[PBEsol] silicon-II, +4.5% axial strain along [110] at fixed cross-section: minimum optical phonon frequency ω_min at the Γ point (imaginary modes negative) = 119.4 cm-1
[GFN1-xTB (tight binding)] In2AsP (P-4m2), +1% uniaxial strain along [001]: minimum optical phonon frequency ω_min at the Γ point (imaginary modes negative) = 34.31 cm-1
[PBE+D3(BJ)] ZrPtS2Se2 (P2/m): minimum optical phonon frequency ω_min at the Γ point (imaginary modes negative) = -123.9 cm-1
[r2SCAN] Th2In (I4/mcm): minimum optical phonon frequency ω_min at the Γ point (imaginary modes negative) = 55.01 cm-1
[PBE] HfZrO4 (HZO) (P-4m2), (001) in-plane biaxial strain of +2%: minimum optical phonon frequency ω_min at the Γ point (imaginary modes negative) = -54.84 cm-1, average high-frequency dielectric constant = 5.296
[r2SCAN+rVV10] ReLi2Cl6 (R-3) (remark: not the ground state): minimum optical phonon frequency ω_min at the Γ point (imaginary modes negative) = 91.82 cm-1
[PBE] BeCd2HgTe4 (Pm): minimum optical phonon frequency ω_min at the Γ point (imaginary modes negative) = 25.90 cm-1
[SevenNet-l3i5 (machine-learned potential)] BaPI (Cc): minimum optical phonon frequency ω_min at the Γ point (imaginary modes negative) = 30.81 cm-1
[PBE] Ca3SbN (Pm-3m), [110] axis strained uniaxially by +1%: minimum optical phonon frequency ω_min at the Γ point (imaginary modes negative) = 100.3 cm-1
[PET-OMat-S (machine-learned potential)] NbMo5N6 (P-3m1): minimum optical phonon frequency ω_min at the Γ point (imaginary modes negative) = 94.04 cm-1
[LDA] 1T-hafnium disulfide (P-3m1): minimum optical phonon frequency ω_min at the Γ point (imaginary modes negative) = 155.3 cm-1
[PBE+D3(BJ)] tetradymite-type Sb2SeTe2 (R-3m), (0001)-plane biaxial strain: +2%, cell clamped out of plane: minimum optical phonon frequency ω_min at the Γ point (imaginary modes negative) = 46.44 cm-1